Simulation summary

Formula, Symmetry, System, Functional, Remark, Phonon-scattering resonance frequency f_res [THz]
cubic BN, -, "Fe on the B site (Fe_B), neutral charge state, spin magnetic moment 5 μB", r²SCAN + T-matrix, not checked against measurements; leaves out scattering by the defect's spin or reorientation, 7.3
zinc indium gallium oxide ZnInGaO4, R3m, "Zr on the In site (Zr_In), ordered cell, defect charge +1", PBEsol (partly with r²SCAN force constants) + T-matrix, "not checked against measurements; the defect's scattering is probably a little low; a weak resonance can come from the cell's size; the change in the bonds probably reaches beyond the atoms calculated; the real, disordered material conducts heat much less well", 2.5
4H-SiC, P63mc, "In on the C site (In_C), 4H phase, h site of the C sublattice, +1 charge state, spin moment 2 μB", PBEsol (partly with r²SCAN force constants) + T-matrix, "not checked against measurements; the defect's scattering is probably a little low; a weak resonance can come from the cell's size; leaves out scattering by the defect's spin or reorientation; from a small supercell, whose images affect the defect strongly; sensitive to a small gap between the defect's levels", 2.8
zinc-blende GeSi, -, "In on the Si site (In_Si), ordered cell, defect charge -1", PBEsol (partly with r²SCAN force constants) + T-matrix, "not checked against measurements; the real, disordered material conducts heat much less well", 1.8
Si-I, -, "substitutional Re (Re_Si), net charge -1 e", r²SCAN + T-matrix, not checked against measurements, 2.4
α-Ge, -, "substitutional Li (Li_Ge), charge state -3, Li relaxed off-center, resembling an interstitial–vacancy pair", PBEsol (partly with r²SCAN force constants) + T-matrix, "not checked against measurements; rough, as its electronic state depends on the k-points; the host's gap nearly or wholly closes in this functional; rough, as a distortion around the defect is nearly unstable; the force constants are rough; sensitive to a small gap between the defect's levels", 1.2
hexagonal GaN, -, "Cu on the Ga site (Cu_Ga), defect charge -1, spin magnetic moment 1 μB", PBEsol (partly with r²SCAN force constants) + T-matrix, not checked against measurements; the defect's scattering is probably a little low; a weak resonance can come from the cell's size; leaves out scattering by the defect's spin or reorientation; sensitive to a small gap between the defect's levels, 1.5
C, Fd-3m, "interstitial B, charge -1", r²SCAN + T-matrix, not checked against measurements, 12
zinc-blende GaAs, F-43m, "Au on the Ga site (Au_Ga), net charge -2 e", PBEsol (partly with r²SCAN force constants) + T-matrix, "not checked against measurements; the defect's scattering is probably a little low; a weak resonance can come from the cell's size; from a small supercell, whose images affect the defect strongly", 1.1
zinc-blende BP, F-43m, "Mg on the B site (Mg_B), net charge -1 e", r²SCAN + T-matrix, not checked against measurements, 4.5
zinc-blende InP, -, "Co on the In site (Co_In), q = -1, spin state 2S = 3", PBEsol (partly with r²SCAN force constants) + T-matrix, not checked against measurements; the defect's scattering is probably a little low; a weak resonance can come from the cell's size; leaves out scattering by the defect's spin or reorientation, 2.8
monoclinic HfO2, P21/c, "Nb on Hf's site, charge +1", HSE06 (partly with r²SCAN force constants) + T-matrix, not checked against measurements; the defect's scattering is probably a little low; a weak resonance can come from the cell's size; the host's anharmonic force constants fit less well than usual, 8.2
zinc-blende AlAs, -, "Cl on the As site (Cl_As), net charge +2 e", r²SCAN + T-matrix, "not checked against measurements; the defect's scattering is probably a little low; a weak resonance can come from the cell's size; rough, as an atom is too loosely held to be harmonic", 0.22
wurtzite AlN, P63mc, "Fe interstitial defect (Fe_i), neutral charge state, spin magnetic moment 2 μB", r²SCAN + T-matrix, not checked against measurements; leaves out scattering by the defect's spin or reorientation, 3.9
cubic BAs, F-43m, "P on B's site, charge +1, 1 unpaired electron", r²SCAN + T-matrix, "not checked against measurements; leaves out scattering by the defect's spin or reorientation; rough, as its electronic state depends on the k-points", 2.5
β-Si3N4, P63/m, "Pt on the Si site (Pt_Si), q = -4, Pt displaced from the lattice site after relaxation", PBEsol (partly with r²SCAN force constants) + T-matrix, not checked against measurements; the defect's scattering is probably a little low; a weak resonance can come from the cell's size; this method makes the pure crystal's conductivity far too high, 2.3
zinc telluride ZnTe, F-43m, "Cd on the Zn site (Cd_Zn), uncharged", PBEsol (partly with r²SCAN force constants) + T-matrix, not checked against measurements; a lower structure may have been missed; this charge state may not be the stable one, 1.2
rutile SnO2, P42/mnm, "W on Sn's site, charge +2", PBEsol (partly with r²SCAN force constants) + T-matrix, not checked against measurements; the defect's scattering is probably a little low; a weak resonance can come from the cell's size; the change in the bonds probably reaches beyond the atoms calculated, 2.1
rock-salt MgO, -, "Cd on the Mg site (Cd_Mg), uncharged", PBEsol (partly with r²SCAN force constants) + T-matrix, not checked against measurements, 4.1
β-Ga2O3, C2/m, "Fe interstitial defect (Fe_i), q = +1, spin state 2S = 3", HSE06 (partly with r²SCAN force constants) + T-matrix, "not checked against measurements; the defect's scattering is probably a little low; a weak resonance can come from the cell's size; leaves out scattering by the defect's spin or reorientation; rough, as an atom is too loosely held to be harmonic", 1.6
3C-GaP, -, "H interstitial defect (H_i), net charge -1 e", HSE06 (partly with r²SCAN force constants) + T-matrix, not checked against measurements; the defect's scattering is probably a little low; a weak resonance can come from the cell's size, 2.0